Calculated properties

Q: What does r2SCAN give for BiGeF5 (space group P1, no. 1) (remark: signs depend on the cell's orientation)?
A: The second-harmonic generation coefficient d33 is -2.07 pm/V, the second-harmonic generation coefficient d13 is 1.61 pm/V, the second-harmonic generation coefficient d14 is 0.91 pm/V, the second-harmonic generation coefficient d22 is 0.88 pm/V, the second-harmonic generation coefficient d31 is -0.73 pm/V and the second-harmonic generation coefficient d12 is 0.46 pm/V.

Q: What does r2SCAN give for La2SeSF2 (space group P4mm, no. 99) (remark: signs depend on the cell's orientation)?
A: The second-harmonic generation coefficient d31 is 2.29 pm/V and the second-harmonic generation coefficient d33 is -0.46 pm/V.

Q: What does r2SCAN give for Ga2AlN3 (space group Imm2) (remark: signs depend on the cell's orientation)?
A: The second-harmonic generation coefficient d32 is -3.20 pm/V, the second-harmonic generation coefficient d31 is 3.11 pm/V and the second-harmonic generation coefficient d33 is -0.06 pm/V.

Task: estimate the r2SCAN result for NbO2F (space group Ima2) (remark: signs depend on the cell's orientation).
Answer: second-harmonic generation coefficient d33 35.3 pm/V, second-harmonic generation coefficient d32 5.82 pm/V and second-harmonic generation coefficient d31 5.48 pm/V

Q: What does r2SCAN give for SrBiO2(NO3) (space group Cm) (remark: signs depend on the cell's orientation)?
A: The second-harmonic generation coefficient d11 is -3.87 pm/V, the second-harmonic generation coefficient d32 is -2.43 pm/V, the second-harmonic generation coefficient d12 is -2.40 pm/V, the second-harmonic generation coefficient d33 is -0.56 pm/V, the second-harmonic generation coefficient d31 is -0.32 pm/V and the second-harmonic generation coefficient d13 is 0.25 pm/V.

Q: What does r2SCAN give for Al2Ag2Se3S (space group C2, no. 5) (remark: signs depend on the cell's orientation)?
A: The second-harmonic generation coefficient d23 is 6.99 pm/V, the second-harmonic generation coefficient d16 is -6.16 pm/V, the second-harmonic generation coefficient d14 is 5.98 pm/V and the second-harmonic generation coefficient d22 is -0.62 pm/V.

Q: What does r2SCAN give for Ag4SeS (space group P4mm, no. 99) (remark: signs depend on the cell's orientation)?
A: The second-harmonic generation coefficient d33 is 9.42 pm/V and the second-harmonic generation coefficient d31 is 5.38 pm/V.

Q: What does r2SCAN give for Cd2HgMgS4 (space group I-42m, no. 121) (remark: signs depend on the cell's orientation)?
A: The second-harmonic generation coefficient d14 is 17.4 pm/V.

Q: What does r2SCAN give for alpha-HC(NH2)2SnI3 (space group Amm2) (remark: signs depend on the cell's orientation)?
A: The second-harmonic generation coefficient d31 is 66.6 pm/V, the second-harmonic generation coefficient d32 is 55.4 pm/V and the second-harmonic generation coefficient d33 is 34.3 pm/V.

Task: estimate the r2SCAN result for HgAg2SiSe3S (space group Cm, no. 8) (remark: signs depend on the cell's orientation).
Answer: second-harmonic generation coefficient d13 -62.6 pm/V, second-harmonic generation coefficient d11 -60.4 pm/V, second-harmonic generation coefficient d32 31.3 pm/V, second-harmonic generation coefficient d31 -31.3 pm/V, second-harmonic generation coefficient d12 -10.1 pm/V and second-harmonic generation coefficient d33 -4.92 pm/V

Q: What does r2SCAN give for CdZnS2 (space group I-42d) (remark: signs depend on the cell's orientation)?
A: The second-harmonic generation coefficient d14 is 13.1 pm/V.

Q: What does r2SCAN give for C4H14Cl2NO8Sm (space group P21, no. 4) (remark: signs depend on the cell's orientation)?
A: The second-harmonic generation coefficient d16 is -0.35 pm/V, the second-harmonic generation coefficient d22 is 0.33 pm/V, the second-harmonic generation coefficient d23 is 0.29 pm/V and the second-harmonic generation coefficient d14 is -0.20 pm/V.

Task: estimate the r2SCAN result for Cu2BaSiSe3S (space group P1, no. 1) (remark: signs depend on the cell's orientation).
Answer: second-harmonic generation coefficient d11 -33.0 pm/V, second-harmonic generation coefficient d13 13.8 pm/V, second-harmonic generation coefficient d22 12.6 pm/V, second-harmonic generation coefficient d12 -8.42 pm/V, second-harmonic generation coefficient d16 -3.47 pm/V and second-harmonic generation coefficient d14 3.03 pm/V

Task: estimate the r2SCAN result for gamma-eucryptite (AlLiSiO4) (space group Pc, no. 7) (remark: signs depend on the cell's orientation).
Answer: second-harmonic generation coefficient d33 -0.23 pm/V, second-harmonic generation coefficient d11 0.13 pm/V, second-harmonic generation coefficient d31 0.12 pm/V, second-harmonic generation coefficient d13 -0.12 pm/V, second-harmonic generation coefficient d12 -0.07 pm/V and second-harmonic generation coefficient d32 0.06 pm/V

Task: estimate the r2SCAN result for Tl3TaS4 (space group I-43m) (remark: signs depend on the cell's orientation).
Answer: second-harmonic generation coefficient d14 8.27 pm/V

Q: What does r2SCAN give for Ba2MgBiSb (space group Cmc21) (remark: signs depend on the cell's orientation)?
A: The second-harmonic generation coefficient d32 is -16.3 pm/V, the second-harmonic generation coefficient d33 is -9.02 pm/V and the second-harmonic generation coefficient d31 is -0.70 pm/V.

Task: estimate the r2SCAN result for In2ZnTe2S2 (space group P1, no. 1) (remark: signs depend on the cell's orientation).
Answer: second-harmonic generation coefficient d11 -4.68 pm/V, second-harmonic generation coefficient d22 -4.08 pm/V, second-harmonic generation coefficient d31 -3.23 pm/V and second-harmonic generation coefficient d13 -2.05 pm/V

Q: What does r2SCAN give for Ge3Si13 (space group P1) (remark: signs depend on the cell's orientation)?
A: The second-harmonic generation coefficient d33 is -0.51 pm/V, the second-harmonic generation coefficient d22 is -0.48 pm/V, the second-harmonic generation coefficient d16 is -0.24 pm/V, the second-harmonic generation coefficient d31 is -0.10 pm/V, the second-harmonic generation coefficient d23 is -0.09 pm/V and the second-harmonic generation coefficient d14 is -0.08 pm/V.

Task: estimate the r2SCAN result for BeSnP2 (space group I-42d) (remark: signs depend on the cell's orientation).
Answer: second-harmonic generation coefficient d14 29.8 pm/V

Q: What does r2SCAN give for GaAs3O9 (space group Cc, no. 9) (remark: signs depend on the cell's orientation)?
A: The second-harmonic generation coefficient d32 is -1.93 pm/V, the second-harmonic generation coefficient d11 is -1.28 pm/V, the second-harmonic generation coefficient d33 is 1.19 pm/V, the second-harmonic generation coefficient d31 is 0.71 pm/V, the second-harmonic generation coefficient d13 is 0.48 pm/V and the second-harmonic generation coefficient d12 is -0.04 pm/V.

Q: What does r2SCAN give for Ag2B2SeS3 (space group C2) (remark: signs depend on the cell's orientation)?
A: The second-harmonic generation coefficient d23 is 23.1 pm/V, the second-harmonic generation coefficient d16 is -10.5 pm/V, the second-harmonic generation coefficient d14 is 8.79 pm/V and the second-harmonic generation coefficient d22 is 7.73 pm/V.

Task: estimate the r2SCAN result for InAgLa2S5 (space group Cmc21, no. 36) (remark: signs depend on the cell's orientation).
Answer: second-harmonic generation coefficient d31 8.48 pm/V, second-harmonic generation coefficient d32 -3.33 pm/V and second-harmonic generation coefficient d33 -1.07 pm/V

Task: estimate the r2SCAN result for Al2ZnSe3S (space group P1, no. 1) (remark: signs depend on the cell's orientation).
Answer: second-harmonic generation coefficient d11 -0.23 pm/V, second-harmonic generation coefficient d16 0.21 pm/V, second-harmonic generation coefficient d13 0.17 pm/V and second-harmonic generation coefficient d12 -0.12 pm/V

Q: What does r2SCAN give for SrCa2WN4 (space group Pmn21) (remark: signs depend on the cell's orientation)?
A: The second-harmonic generation coefficient d33 is -6.64 pm/V, the second-harmonic generation coefficient d31 is 5.63 pm/V and the second-harmonic generation coefficient d32 is 4.24 pm/V.

Task: estimate the r2SCAN result for PtAsP (space group P213) (remark: signs depend on the cell's orientation).
Answer: second-harmonic generation coefficient d14 -24.6 pm/V

Q: What does r2SCAN give for silver metaborate (space group Cc, no. 9) (remark: signs depend on the cell's orientation)?
A: The second-harmonic generation coefficient d33 is -2.04 pm/V, the second-harmonic generation coefficient d32 is 1.96 pm/V, the second-harmonic generation coefficient d11 is -1.43 pm/V, the second-harmonic generation coefficient d13 is -0.43 pm/V, the second-harmonic generation coefficient d12 is 0.33 pm/V and the second-harmonic generation coefficient d31 is -0.21 pm/V.

Task: estimate the r2SCAN result for silver hydrogen phosphate (space group P3112, no. 151) (remark: signs depend on the cell's orientation).
Answer: second-harmonic generation coefficient d22 -1.33 pm/V

Q: What does r2SCAN give for cubic BAs (space group F-43m) (remark: signs depend on the cell's orientation)?
A: The second-harmonic generation coefficient d14 is -12.9 pm/V.

Task: estimate the r2SCAN result for SnZrMg2O6 (space group R3, no. 146) (remark: signs depend on the cell's orientation).
Answer: second-harmonic generation coefficient d33 -4.51 pm/V, second-harmonic generation coefficient d22 1.71 pm/V, second-harmonic generation coefficient d11 -0.77 pm/V and second-harmonic generation coefficient d31 0.75 pm/V

Q: What does r2SCAN give for P2Te2O9 (space group Cc, no. 9) (remark: signs depend on the cell's orientation)?
A: The second-harmonic generation coefficient d33 is -2.34 pm/V, the second-harmonic generation coefficient d12 is 1.02 pm/V, the second-harmonic generation coefficient d32 is -0.77 pm/V, the second-harmonic generation coefficient d11 is 0.62 pm/V, the second-harmonic generation coefficient d31 is -0.08 pm/V and the second-harmonic generation coefficient d13 is -0.06 pm/V.

Task: estimate the r2SCAN result for AgMg2AlTe4 (space group I-42m) (remark: signs depend on the cell's orientation).
Answer: second-harmonic generation coefficient d14 -19.0 pm/V

Q: What does r2SCAN give for VCu2KS4 (space group Ama2, no. 40) (remark: signs depend on the cell's orientation)?
A: The second-harmonic generation coefficient d32 is -11.9 pm/V, the second-harmonic generation coefficient d33 is -10.1 pm/V and the second-harmonic generation coefficient d31 is 5.95 pm/V.